LAK on r2SCAN geometries predicts that an O atom (bonded to 2 Ga and 1 Zn at 1.80 to 1.92 Å) in amorphous In-Ga-Zn oxide (In:Ga:Zn = 2:2:1) (defect-free, quenched sample 7) (remark: such values missed their lab check; a learned potential made the glass) has a ¹⁷O quadrupole coupling constant (C_Q) of 4.72 MHz.

r2SCAN predicts that an O atom (bonded to 3 Ga and 1 Zn; to 3 Ga without the defect; 3.77 Å from the defect) at an O vacancy (charge +2; the missing O was bonded to 1 In, 2 Ga and 1 Zn; nearest metals Ga at 2.1 Å, In at 2.2 Å, Ga at 2.3 Å, Zn at 2.4 Å and Ga at 3.6 Å) in non-crystalline InGaZnO4 formed by cooling at 270 kelvin per picosecond (remark: such values missed their lab check; a learned potential made the glass) has a ¹⁷O quadrupole coupling constant (C_Q) of -4.20 MHz and an EFG tensor asymmetry of 0.88.

r2SCAN predicts that an O atom (bonded to 1 In, 1 Ga and 1 Zn; 2.63 Å from the defect) at interstitial H (charge -1; as H on metal; nearest metals Zn at 1.7 Å, Ga at 1.7 Å, Zn at 2.9 Å, Zn at 3.0 Å and In at 3.3 Å) in amorphous InGaZnO_x (In/Ga/Zn molar ratio 1/1/2) (remark: such values missed their lab check; a learned potential made the glass; usually not the lowest form at this charge; includes a lasting rearrangement of the glass) has a ¹⁷O quadrupole coupling constant (C_Q) of 4.63 MHz and an EFG tensor asymmetry of 0.61.

HSE06 on r2SCAN geometries gives an O atom (bonded to 2 In and 2 Zn at 1.99 to 2.23 Å) (the higher in coupling of 2 such) in amorphous InGaZnO_x (In/Ga/Zn molar ratio 5/1/3) (sample 4, generated by quenching, no defect introduced) (remark: such values missed their lab check; a learned potential made the glass) a ¹⁷O quadrupole coupling constant (C_Q) of 3.06 MHz.

HSE06 on r2SCAN geometries gives an O atom (bonded to 3 In; 3.78 Å from the defect) at interstitial H (charge +1; as a hydroxyl; nearest metals In at 2.6 Å, In at 2.7 Å, Zn at 2.7 Å, Zn at 2.8 Å and Zn at 3.0 Å) in amorphous InGaZnO_x (In/Ga/Zn molar ratio 2/1/2) (remark: such values missed their lab check; a learned potential made the glass) a ¹⁷O quadrupole coupling constant (C_Q) of 6.03 MHz.

LAK on r2SCAN geometries gives an O atom (bonded to 3 In; 3.21 Å from the defect) at an O vacancy holding one H (charge +1; as H on metal; the missing O was bonded to 2 In and 1 Ga; nearest metals Ga at 2.0 Å, In at 2.4 Å, In at 2.7 Å, In at 3.1 Å and In at 3.3 Å) in amorphous InGaZnO_x (In/Ga/Zn molar ratio 10/1/1) (remark: such values missed their lab check; a learned potential made the glass) a ¹⁷O quadrupole coupling constant (C_Q) of 3.42 MHz.

LAK on r2SCAN geometries predicts that an O atom (bonded to 2 In, 1 Ga and 1 Zn; 3.20 Å from the defect) at an O vacancy holding two H (charge 0; as two H on metals; the missing O was bonded to 4 In; nearest metals In at 1.9 Å, In at 2.2 Å, In at 2.4 Å, In at 2.4 Å and Ga at 3.4 Å) in amorphous In-Ga-Zn oxide (In:Ga:Zn = 3:1:2) (remark: such values missed their lab check; a learned potential made the glass) has a ¹⁷O quadrupole coupling constant (C_Q) of -2.69 MHz.

r2SCAN predicts that an O atom (bonded to 2 In and 1 Ga at 1.84 to 2.17 Å) in amorphous In-Ga-Zn oxide (In:Ga:Zn = 4:1:1) (defect-free, quenched sample 2) (remark: such values missed their lab check; a learned potential made the glass) has a ¹⁷O quadrupole coupling constant (C_Q) of -3.92 MHz and an EFG tensor asymmetry of 0.72.